First-principles data

Crystal & Space group & Case & Method & Remark & Result \\
\hline
ordered Hf0.5Zr0.5O2 & Pc, #7 & La substituting for Hf paired with Ti substituting for Hf, an ordered alloy & DFT-HSE06 & the host may rearrange around La_Hf–Ti_Hf(+2); the host may rearrange around La_Hf(+1) & E_b for La(Hf)^{+} + Ti(Hf)^{+} ⇌ (La(Hf)–Ti(Hf))^{2+} (energy released on pairing) 0.31 eV \\
half-Heusler DyPtSb(110) slab & - & terminated by DyPtSb over DyPtSb & DFT-r2SCAN & - & work function φ 3.6 eV \\